Computed values

Formula; Case; Theory; Remark; Result
the aqueous cleavage of the In-N bond of In(OH)2(H2O)-NH2 (a cluster model of InN) by acid hydrolysis with H3O⁺; 3 further explicit waters, etchant at 1 mol/L, hydrolysis; ωB97M-V/SMD//B3LYP-D4; "this method missed its lab check; the change with temperature is unreliable; the metal has fewer neighbors than in many solids, so may react far more easily than its film; the metal may hold too few waters; ωB97M-V's barriers on metals are below measured ones"; "ΔG‡ at 80 °C (maximum rise in G from the reactants or any prior minimum) 55.6 kJ/mol; log10 of the Eyring rate constant per bond (s⁻¹) at 80 °C and 1 M etchant 4.6; ΔG‡ at 160 °C (maximum rise in G from the reactants or any prior minimum) 56.1 kJ/mol; log10 of the Eyring rate constant per bond (s⁻¹) at 160 °C and 1 M etchant 6.2"
NH2O⁻-induced Si–Si cleavage of SiH2F-SiH3 in water (cluster model for Si); extra explicit waters: 3, etchant: 1 M, mechanism: associative; ωB97M-V/SMD//B3LYP-D4; "this method missed its lab check; the change with temperature is unreliable; rough, as its top isn't a saddle"; "effective activation Gibbs energy at 80 °C (maximum rise above the lowest preceding minimum, reactants and off-path minima included) 76.7 kJ/mol; log10 of the Eyring rate constant per bond (s⁻¹) at 80 °C and 1 M etchant 1.5"
hydrolysis of the Al–N bond in the AlN cluster model AlCl2(H2O)-NHAl(OH)2(H2O) by H2O in aqueous solution; +3 explicit H2O, pure H2O, hydrolysis; ωB97M-V/SMD//B3LYP-D4; "this method missed its lab check; the change with temperature is unreliable; the metal has fewer neighbors than in many solids, so may react far more easily than its film; the metal may hold too few waters; ωB97M-V's barriers on metals are below measured ones; forms with a further bridge, which can be much lower, were left out"; "ΔG‡ at 80 °C (maximum rise in G from the reactants or any prior minimum) 62.2 kJ/mol; log₁₀(k_TST/s⁻¹) per bond (pure H₂O, 80 °C) 3.7; ΔG‡ at 160 °C (maximum rise in G from the reactants or any prior minimum) 65.0 kJ/mol; log₁₀(k_TST/s⁻¹) per bond (pure H₂O, 160 °C) 5.1"
the aqueous cleavage of the Hf-O bond of HfF3-OHf(OH)3 (a cluster model of HfO2) by OH⁻; 3 further explicit waters, etchant at 1 mol/L, hydrolysis; ωB97M-V/SMD//B3LYP-D4; "this method missed its lab check; the change with temperature is unreliable; the metal has fewer neighbors than in many solids, so may react far more easily than its film; the metal may hold too few waters; ωB97M-V's barriers on metals are below measured ones; forms with a further bridge, which can be much lower, were left out"; "ΔG‡ at 80 °C (maximum rise in G from the reactants or any prior minimum) 66.6 kJ/mol; log10 of the Eyring rate constant per bond (s⁻¹) at 80 °C and 1 M etchant 3.0"
H3PO4-mediated Si–N bond cleavage in the SiF3-NHSiH3 cluster model of SiN_x in water; extra explicit waters: 2, etchant: 1 M, mechanism: associative; ωB97M-V/SMD//B3LYP-D4; "this method missed its lab check; the change with temperature is unreliable; rough, as its top isn't a saddle; ωB97M-V's Si-N barriers are far below those from measured etch rates"; "effective activation Gibbs energy at 80 °C (maximum rise above the lowest preceding minimum, reactants and off-path minima included) 45.4 kJ/mol; log10 of the Eyring rate constant per bond (s⁻¹) at 80 °C and 1 M etchant 6.1; effective activation Gibbs energy at 160 °C (maximum rise above the lowest preceding minimum, reactants and off-path minima included) 51.7 kJ/mol; log10 of the Eyring rate constant per bond (s⁻¹) at 160 °C and 1 M etchant 6.7"
attack of H2O2 on the oxidized tin nitride surface model SnF3-NHSn(OH)3 in water that cleaves Sn–N and leaves O–O intact; 3 extra explicit H2O, [etchant] = 1 M, incoming ligand coordinates to the metal first; ωB97M-V/SMD//B3LYP-D4; "this method missed its lab check; the change with temperature is unreliable; the metal has fewer neighbors than in many solids, so may react far more easily than its film; the metal may hold too few waters; ωB97M-V's barriers on metals are below measured ones; forms with a further bridge, which can be much lower, were left out"; "ΔG‡ at 80 °C (maximum rise in G from the reactants or any prior minimum) 82.2 kJ/mol; log10 of the Eyring rate constant per bond (s⁻¹) at 80 °C and 1 M etchant 0.7"
aqueous oxidation of the Si-As bond of SiF3-AsH2 (a cluster model of arsenic-doped silicon) by HO2⁻; stepwise oxidative pathway, 1 M etchant, 3 added explicit waters; ωB97M-V/SMD//B3LYP-D4; "this method missed its lab check; the change with temperature is unreliable"; "ΔG‡ at 80 °C (maximum rise in G from the reactants or any prior minimum) 47.1 kJ/mol; log10 of the Eyring rate constant per bond (s⁻¹) at 80 °C and 1 M etchant 5.9"
Ti–N bond scission by NH3(aq) in the Ti(OH)3-NHTi(OH)3 cluster model of an oxidized Ti nitride surface; 3 extra explicit H2O, [etchant] = 1 M, incoming ligand coordinates to the metal first; ωB97M-V/SMD//B3LYP-D4; "this method missed its lab check; the change with temperature is unreliable; the metal has fewer neighbors than in many solids, so may react far more easily than its film; the metal may hold too few waters; ωB97M-V's barriers on metals are below measured ones; forms with a further bridge, which can be much lower, were left out"; "ΔG‡ at 80 °C (maximum rise in G from the reactants or any prior minimum) 24.9 kJ/mol; log10 of the Eyring rate constant per bond (s⁻¹) at 80 °C and 1 M etchant 9.2"
HF-induced splitting of Ga(OH)2(H2O)-NHGa(OH)2(H2O) (GaN model cluster) at its Ga–N bond with H3O⁺ as co-reactant under aqueous conditions; pathway with the new ligand coordinating to the metal first, 3 additional explicit waters, preformed etchant complex at 1 mol/L; ωB97M-V/SMD//B3LYP-D4; "this method missed its lab check; the change with temperature is unreliable; rough, as its top isn't a saddle; the metal has fewer neighbors than in many solids, so may react far more easily than its film; the metal may hold too few waters; ωB97M-V's barriers on metals are below measured ones; forms with a further bridge, which can be much lower, were left out"; "ΔG‡ at 80 °C (maximum rise in G from the reactants or any prior minimum) 66.9 kJ/mol; log10 of the pseudo-first-order Eyring rate constant per bond in s⁻¹ at 80 °C and 1 mol/L preassociated etchant 3.0"
H3PO4-mediated Ga–P bond scission in the GaP model cluster Ga(OH)2(H2O)-PH2 in water; 1 explicit waters added, 1 mol/L etchant, incoming group attaches to the metal first; ωB97M-V/SMD//B3LYP-D4; "this method missed its lab check; the change with temperature is unreliable; the metal has fewer neighbors than in many solids, so may react far more easily than its film; the metal may hold too few waters; ωB97M-V's barriers on metals are below measured ones"; "ΔG‡ at 80 °C (maximum rise in G from the reactants or any prior minimum) 63.3 kJ/mol; log10 of the Eyring rate constant per bond (s⁻¹) at 80 °C and 1 M etchant 3.5; ΔG‡ at 160 °C (maximum rise in G from the reactants or any prior minimum) 62.9 kJ/mol; log10 of the Eyring rate constant per bond (s⁻¹) at 160 °C and 1 M etchant 5.4"
reaction in which HF, acting with H3PO4, splits the Si–O bond of Si(CH3)2(OH)–OSi(OH)3 (a cluster model of a low-dielectric-constant organosilicate) in water; 1 M pre-complexed etchant, +3 explicit H2O, associative route; ωB97M-V/SMD//B3LYP-D4; "this method missed its lab check; the change with temperature is unreliable"; "ΔG‡ at 80 °C (maximum rise in G from the reactants or any prior minimum) 95.1 kJ/mol; log10 of the pseudo-first-order Eyring rate constant per bond in s⁻¹ at 80 °C and 1 mol/L preassociated etchant -1.2; ΔG‡ at 160 °C (maximum rise in G from the reactants or any prior minimum) 113.5 kJ/mol; log10 of the pseudo-first-order Eyring rate constant per bond in s⁻¹ at 160 °C and 1 mol/L preassociated etchant -0.7"
wet-etch step in which aqueous F⁻ breaks the Ge-O bond of the GeO2 cluster model Ge(OH)3-OGe(OH)3; extra explicit waters: 6, etchant: 1 M, mechanism: associative; ωB97M-V/SMD//B3LYP-D4; "this method missed its lab check; the change with temperature is unreliable"; "ΔG‡ at 80 °C (maximum rise in G from the reactants or any prior minimum) 57.9 kJ/mol; log10 of the Eyring rate constant per bond (s⁻¹) at 80 °C and 1 M etchant 4.3"
Zr-O bond scission in Zr(OH)3-OSi(OH)3 (Zr silicate cluster model) by aqueous HF in the presence of H3O⁺; pathway with the new ligand coordinating to the metal first, 3 additional explicit waters, preformed etchant complex at 1 mol/L; ωB97M-V/SMD//B3LYP-D4; "this method missed its lab check; the change with temperature is unreliable; the metal has fewer neighbors than in many solids, so may react far more easily than its film; the metal may hold too few waters; ωB97M-V's barriers on metals are below measured ones; forms with a further bridge, which can be much lower, were left out"; "ΔG‡ at 80 °C (maximum rise in G from the reactants or any prior minimum) 57.6 kJ/mol; log10 of the pseudo-first-order Eyring rate constant per bond in s⁻¹ at 80 °C and 1 mol/L preassociated etchant 4.4"
the aqueous cleavage of the Si-N bond of Si(NH2)2(OH)-N(SiH3)2 (a cluster model of silicon nitride) by HF with HCl; 3 further explicit waters, etchant at 1 mol/L, its parts already together, associative path; ωB97M-V/SMD//B3LYP-D4; "this method missed its lab check; the change with temperature is unreliable; probably overstates the barrier, as another protonated group would leave first; ωB97M-V's Si-N barriers are far below those from measured etch rates"; "ΔG‡ at 80 °C (maximum rise in G from the reactants or any prior minimum) 60.6 kJ/mol; log10 of the pseudo-first-order Eyring rate constant per bond in s⁻¹ at 80 °C and 1 mol/L preassociated etchant 3.9"
OH⁻ attack on a Si(OSiH3)(OH)2-OSiH3 cluster representing SiO2 with Si–O bond rupture in aqueous medium; extra explicit waters: 2, etchant: 1 M, mechanism: associative; ωB97M-V/SMD//B3LYP-D4; "this method missed its lab check; the change with temperature is unreliable"; "ΔG‡ at 80 °C (maximum rise in G from the reactants or any prior minimum) 54.9 kJ/mol; log10 of the Eyring rate constant per bond (s⁻¹) at 80 °C and 1 M etchant 4.7"
HF-mediated Si–N bond cleavage in the Si(OH)3-NHSi(NH2)3 cluster model of SiN_x in water; extra explicit waters: 3, etchant: 1 M, mechanism: associative; ωB97M-V/SMD//B3LYP-D4; "this method missed its lab check; the change with temperature is unreliable; ωB97M-V's Si-N barriers are far below those from measured etch rates"; "ΔG‡ at 80 °C (maximum rise in G from the reactants or any prior minimum) 44.8 kJ/mol; log10 of the Eyring rate constant per bond (s⁻¹) at 80 °C and 1 M etchant 6.2"